DFT results

ωB97M-V/SMD//B3LYP-D4 predicts that Ti–N bond scission by NH₃(aq) in the Ti(OH)₃-NHTi(OH)₃ cluster model of an oxidized Ti nitride surface (3 further explicit waters, etchant at 1 mol/L, a path on which the metal first binds the new group) (remark: this method missed its lab check; includes the metal's uptake of water; the metal may hold too few waters; forms with a further bridge, which can be much lower, were left out) has a relative Gibbs energy of the pre-reactive complex (25 °C, separated reactants as zero) of -32.1 kJ/mol, a G(TS1) − G(separated reactants) for Ti–N formation at 25 °C of -7.3 kJ/mol, a relative free energy of the pre-cleavage intermediate carrying a new non-aqua ligand on the metal (25 °C, sum of isolated reactants set to zero) of -33.9 kJ/mol and a ΔG(separated reactants → product complex) at 25 °C of -86.1 kJ/mol.
PBEsol ΔSCF on r2SCAN geometries predicts that the Zr(Al)–C(O) pair in α-alumina (space group R-3c) (charge +1, atom: O with 3 Al at 1.81 to 2.11 Å and 1 Zr at 1.98 Å, 2.0 Å from the defect) (remark: such values missed their lab check) has an E_B(O 1s) − E_B(O 1s, perfect crystal) of 0.19 eV.
hybrid DFT (HSE06) predicts that interstitial Cr in Zn4SeS3 (space group P-43m) (an ordered alloy) (remark: a lower state may be missing; a further charge may be stable; this method missed its lab check) has a most positive thermodynamically stable charge state of 2 e and a minimum stable charge state of 0.00 e.
PBEsol on HSE06 geometries predicts that C on N's site next to Li on Al's site in wurtzite AlN (space group P63mc) (charge -2, spin 1/2, about C3v symmetry, nucleus: Al with 4 N at 1.87 to 1.90 Å, 4.25 Å from the atom with the most spin, mean of 6 alike) (remark: the isotropic part lacks core polarization) has an isotropic ²⁷Al HFCC of 1.55 MHz and a b(²⁷Al) = (A_∥ − A_iso)/2 of 0.45 MHz.
ωB97M-V/SMD//B3LYP-D4 predicts that the aqueous cleavage of the Si-P bond of SiF3-PH2 (a cluster model of phosphorus-doped silicon) by HF (3 further explicit waters, etchant at 1 mol/L, associative path) (remark: this method missed its lab check) has a Gibbs energy of activation at 25 °C taken as the largest increase from the reactants or any preceding minimum of 38.3 kJ/mol, a log10 of the per-bond transition state theory rate in s⁻¹ at 25 °C in 1 M etchant of 6.1 and a log k_2 (Eyring, per bond, k_2 in M⁻¹ s⁻¹, 25 °C, infinite dilution) of 6.1.
DFT (r2SCAN) predicts that W in place of an interfacial Ni atom in the NiAl(110)/Ru(0001) coincidence cell (most stable site, one solute atom per 0.93 nm², matched at 8:15 surface cells, rotated by 30°, Ru strained by -0.2% and -2.2%) (remark: an idealized interface, with no sites tried inside the Ru) has a nearest Ru neighbor distance of the W solute of 2.36 angstrom, a nearest Ni neighbor distance of the W solute of 2.52 angstrom, a nearest Al neighbor distance of the W solute of 2.62 angstrom, a Bader charge of the W solute of -0.98 e, a Hirshfeld-projected local moment on the W impurity atom of 0.00 μB and a Voronoi cell volume of the W solute of 13.8 Å³.
PBEsol on HSE06 geometries gives the Hᵢ–Al(Zr) pair in ordered Hf₀.₅Zr₀.₅O₂ (space group Pc) (polar orthorhombic phase, Hf and Zr in alternate (001) planes, charge -1, spin 1/2, about C1 symmetry, nucleus: Zr with 7 O at 2.06 to 2.28 Å, 3.47 Å from the atom with the most spin) (remark: hardly checked against measurements for such a metal; this charge is never the stable one; the orbital term is left out, and may be large; the isotropic part lacks core polarization) an axial hyperfine parameter b of ⁹¹Zr (defined by A∥ = a + 2b) of -3.20 MHz.
TASK on r2SCAN geometries predicts that C-doped InAlP₂ (P-4m2, 1.4×10²¹ cm⁻³, 12.5% of Al sites substituted) (ordered alloy, periodic array of neutral dopants, at the undoped r2SCAN lattice, site symmetry m, no spin-orbit coupling) (remark: not checked against measurements; another form is close in energy, and other methods may prefer it) has an energy of the conduction valley at 0.21 along Γ→Z above the CBM, undoped host of 0.113 eV, a doping-induced change in the energy of the electron valley at 0.21 along the Γ→Z line above the conduction band edge of -0.129 eV, a conduction valley energy at R relative to the CB edge, undoped host of 0.117 eV and a change upon doping in the energy offset of the R conduction valley from the CBM of -0.343 eV.